Calculated properties

an extra Ga atom in organosilicate glass (SiCOH) with one methyl group to three Si, mean over cells' lowest sites
functional: HSE06 on r²SCAN geometries
remark: not checked against measurements; the glass is a bond-switching model
(1+/2+) defect level above the top of the valence band: 0.47 eV
(0/1+) defect level above the top of the valence band: 5.10 eV

low quartz (SiO2), C–vacancy complex (C_Si–V_O), charge +1, spin 1/2, about C1 symmetry, nucleus: O with 1 C at 1.28 Å and 1 Si at 1.71 Å, 3.62 Å from the atom with the most spin
functional: HSE
remark: this charge is never the stable one
oxygen-17 hyperfine interaction tensor eigenvalue closest to zero: -4.57 MHz
principal component of A(¹⁷O) with the second-largest magnitude: -4.60 MHz
oxygen-17 hyperfine interaction tensor eigenvalue farthest from zero: -8.01 MHz
core correction A1c to the ¹⁷O Fermi-contact hyperfine coupling: 0.61 MHz